| Compound | Space group | Method | Remark | Result |
|---|---|---|---|---|
| Th12Gd4Ba4As19 | R3m | r2SCAN+rVV10 | the magnetic order is undecided | max. atomic moment 7.06 μ_B; μ0M 0.15 T; magnitude of the spin polarisation P at the Fermi energy 0.0 %; lowest energy among non-FM spin configurations, referenced to FM -2 meV per magnetic atom |
| MnWB | Pnma | r²SCAN | - | decomposition energy (negative if stable) 4 meV atom⁻¹; electronic density of states at the Fermi level N(EF) 0.30 per eV per atom |